| formula | space group | system | functional | result |
|---|---|---|---|---|
| Co2GaHf | P4/mmm, tetragonal | biaxially strained by -3% in the (001) plane | r²SCAN | density of states N(E) averaged over approximately EF ± 0.2 eV 0.459 states/eV per atom; average Fermi velocity 3.995 10⁵ m/s; energy relative to the unstrained structure 20.00 meV atom⁻¹; average in-plane normal stress (+ tensile, − compressive) -8.844 GPa |
| η-N2Ti3 | R-3m, rhombohedral | - | GGA-PBEsol | density of states N(E) averaged over approximately EF ± 0.2 eV 0.529 states/eV per atom |